DFT results

Task: estimate the DFT-PBE result for Lu in P63/mmc.
Answer: lattice constant a 3.507 Å and lattice constant c 5.461 Å
Measurements on it find a = 3.516, c = 5.57 Å (hcp, 293 K).